Simulation summary

[rev-vdW-DF2] SiHCl₂_ad on the Si termination of tetragonal WSi₂(112) already bearing Cl adatoms at an areal density of 8.0 nm⁻², in-plane cell area 1.24 nm² (remark: the surface itself rearranges; the layer rearranges into a lower form than its reference; the layer has a lower arrangement that the search missed; may include a further rebuilding of the surface): shortest Si(adsorbate)–Si(surface) bond length = 2.42 Å, r_max(Cl–Si), adsorbate-internal bonds = 2.08 Å, silicon–hydrogen bond length in the adsorbate = 1.48 Å